Simulation summary

amorphous InGaZnO4 of low density (4.75 g/cm³), 24 In atoms, defect-free, quenched sample 5 / DFT (r2SCAN) (remark: not checked against measurements; a learned potential made the glass) / standard deviation over atoms of the initial-state In 1s shift 0.29 eV / lowest initial-state In 1s binding-energy shift (relative to their mean) -0.56 eV / highest initial-state In 1s binding-energy shift (relative to their mean) 0.57 eV